[r²SCAN] 2H-tungsten(IV) selenide, P-vacancy pair (P_Se–V_Se), 2H polytype, at the measured lattice, charge -1, C1 symmetry: mean distance from P to 3 W neighbours (for the defect's P) = 2.431 Å, net spin moment = 0 μB